Calculated properties

WC gives Si5C3Ge2 (space group P3m1) (remark: doubtful: it includes the strain energy of another functional's geometry) a formation enthalpy of 0.3 eV atom⁻¹.
MACE-MPA-0 (machine-learned potential) gives FeCo3Ni3 (space group No. 8) a formation enthalpy of 0.0 eV atom⁻¹.